First-principles data

| compound | system | functional | remark | energy of the conduction valley at 0.25 of the way from K to H relative to the band edge (undoped host) [eV] | change on doping in the energy of the conduction valley at 0.25 of the way from K to H relative to the band edge [eV] | depth of the valence valley at K below the valence band edge (undoped host) [eV] | change on doping in the depth of the valence valley at K below the valence band edge [eV] |
|---|---|---|---|---|---|---|---|
| hexagonal MoSe2 (2H, P63/mmc) with 6.25% O occupancy of the Se site (2.0×10²¹ O atoms/cm³) | bulk layered crystal, periodic array of neutral dopants, at the undoped r2SCAN+rVV10 lattice, no spin-orbit coupling | LAK on r2SCAN+rVV10 geometries | not checked against measurements | 0.172 | -0.250 | 0.313 | 0.199 |
| hexagonal 2H-MoSe2 (P63/mmc) with Se sites 1% occupied by Br (3.2×10²⁰ dopants/cm³) | bulk layered crystal, periodic array of neutral dopants, at the undoped r2SCAN+rVV10 lattice, no spin-orbit coupling | r2SCAN on r2SCAN+rVV10 geometries | not checked against measurements | 0.179 | 0.066 | 0.323 | -0.007 |